First-principles data

Calculations on RbKCu4Cl4I2 in Pm with DFT-r2SCAN yield an atomic volume of 26 Å³/atom. Calculations on C11H12FAtN4O3 in P1 with optB86b-vdW yield an electron effective mass of 2.01 m_0. With DFT-PBEsol, we obtain for AlScY2O6 in R-3 (uniaxial strain ε = -0.8% along [0001]) a unit-cell parameter a of 5.472 Å, a c of 12.94 Å, a theoretical density of 5.134 g/cm3, a mean nearest-neighbour (NN) spacing of 1.981 Å, a min. Sc–1NN distance of 2.071 Å and a maximum first-shell Sc–neighbour separation r_max of 2.071 Å. Calculations on HgCsSbCl6 in P312 with DFT-HSE06 yield a calculated VBM–CBM gap of 3.4 eV. With DFT-HSE06, we obtain for Sc5RbTe4Se4 in Cm (+3.6% (001) biaxial strain) a calculated VBM–CBM gap of 1.6 eV. Calculations on Al5CuCo4 in R-3m (+2% (0001) biaxial strain) with DFT-r2SCAN yield an atomic volume of 12 Å³/atom. With SevenNet-0 (machine-learned potential), we obtain for Si5C2Sn3 in Cm a polycrystalline shear modulus in the Voigt-Reuss-Hill approximation of 16.17 GPa, a Young's modulus E in the Hill approximation of 44.94 GPa, a ν_VRH of 0.390, an isotropic aggregate V_P of 4.579 km s⁻¹, a polycrystalline transverse sound velocity of 1.946 km s⁻¹ and an elastic-constant Debye temperature T_D of 240.3 K. Calculations on B4P3As in Amm2 (lattice parameters set to B4P3Sb values) with DFT-r2SCAN yield a bulk modulus K of 117 GPa. With DFT-HSE06, we obtain for GaIn2BN4 in R3m a theoretical density of 6.322 g/cm3, a mean nearest-neighbour (NN) spacing of 1.846 Å, a unit-cell parameter a of 3.232 Å, a c of 31.90 Å and a mean distance d_avg of the 4 nearest atoms from the Ga site of 1.961 Å. With PET-OMat-S (machine-learned potential), we obtain for AlAg2SrSe4 in I222 an atomic volume of 25 Å³/atom. With DFT-r2SCAN, we obtain for Ba2RuZnN in P4/mmm a unit-cell parameter a of 5.752 Å, a c of 3.808 Å, a theoretical density of 5.998 g/cm3 and a mean nearest-neighbour (NN) spacing of 2.602 Å. Calculations on InIr4Sr2Ge3 in P-4m2 with r²SCAN+SOC yield a calculated VBM–CBM gap of 0.0 eV. Calculations on Sr4N2FCl in R-3m with DFT-HSE06 yield a calculated E_g (direct) of 2.882 eV. Calculations on Ga2Zn4N in I4_1/amd with PET-MAD-S 1.6 (machine-learned potential) yield a lowest optical phonon frequency at Γ (imaginary shown as negative) of -81.27 1/cm. With DFT-PBEsol, we obtain for Sc5Sb4S in I4/m a lowest optical phonon frequency at Γ (imaginary shown as negative) of 62.58 1/cm. Calculations on AlFeCo2 in Fm-3m (+2.4% (110) biaxial strain) with PET-OMat-S (machine-learned potential) yield a strain energy per atom of 15.34 meV per atom and a mean biaxial stress (tension positive) of 8.436 GPa. With BEEF-vdW, we obtain for CdSn2Te3 in C2/c (lattice parameters set to Sn2GeTe3 values) a calculated VBM–CBM gap of 0.0 eV. With DFT-r2SCAN, we obtain for Pt3Ti in Pmmn a theoretical density of 17.35 g/cm3, a mean nearest-neighbour (NN) spacing of 2.739 Å, a unit-cell parameter a of 4.448 Å, a b-axis lattice constant of 5.574 Å, a c of 4.889 Å and a mean distance d_avg of the 12 nearest atoms from the Pt site of 2.778 Å. With MACE-MPA-0 (machine-learned potential), we obtain for Mg7S2Te5 in R3m a lowest optical phonon frequency at Γ (imaginary shown as negative) of 21.77 1/cm. Calculations on TlY2RbSe4 in P-6m2 with MACE-MPA-0 (machine-learned potential) yield a lowest optical phonon frequency at Γ (imaginary shown as negative) of 32.59 1/cm. Calculations on AuMnZr6 in Fmmm with DFT-PBEsol yield a calculated VBM–CBM gap of 0.0 eV. Calculations on Y5BSe4 in I4/m with r²SCAN+D3(BJ)-ATM yield an atomic volume of 23 Å³/atom. With DFT-r2SCAN, we obtain for Sn5STe4 in Imm2 (+1.5% biaxial strain in the (100) plane) a strain energy per atom of 2.807 meV per atom and a mean biaxial stress (tension positive) of 0.935 GPa. With PBEsol+DMFT, we obtain for WTi2CN2 in I4mm (under 8 GPa) a largest long-lived d-shell local moment in the paramagnetic state of 0.063 Bohr magnetons, a largest instantaneous d-shell moment m_inst of 1.489 Bohr magnetons and a quasiparticle mass enhancement of 1.057. With DFT-PBEsol, we obtain for Ir2CaBa3O8 in P-3m1 (lattice parameters set to Ba3CaCo2O8 values) a calculated VBM–CBM gap of 0.0 eV. With HISS, we obtain for Hg3BeS4 in P-43m a calculated E_g (direct) of 1.970 eV and an orientationally averaged effective hole mass (harmonic average) of 0.845 m_0. With DFT-HSE06, we obtain for Sr2Pd3Sb4 in P-4m2 (remark: doubtful: it includes the strain energy of another functional's geometry) a formation energy per atom of -0.9 eV per atom. With DFT-HSE06, we obtain for Ba2La2Cu2Se3S3 in Pm (+4.5% biaxial strain in the (001) plane, other dimensions held) a calculated VBM–CBM gap of 1.9 eV. Calculations on HgCd5S3Te3 in Cm with Stillinger-Weber (force field) yield a polycrystalline shear modulus in the Voigt-Reuss-Hill approximation of 25.10 GPa, a Young's modulus E in the Hill approximation of 64.54 GPa, a ν_VRH of 0.286, an isotropic aggregate V_P of 3.764 km s⁻¹, a polycrystalline transverse sound velocity of 2.062 km s⁻¹ and an elastic-constant Debye temperature T_D of 222.5 K. Calculations on ZnSrGe2O6 in R-3 with PBEsol+D3(BJ)+U yield a calculated VBM–CBM gap of 3.4 eV. With DFT-PBEsol, we obtain for Ni7Mn in P4/mmm an atomic volume of 11 Å³/atom. Calculations on Ni2CuIn4 in R-3m (on the lattice of Ni2AuIn4) with DFT-r2SCAN yield an elastic stiffness c33 of 88.14 GPa, an elastic stiffness c44 of 32.00 GPa, a ν_VRH of 0.352, an isotropic aggregate V_P of 3.538 km s⁻¹, a polycrystalline transverse sound velocity of 1.692 km s⁻¹ and an elastic-constant Debye temperature T_D of 209.8 K.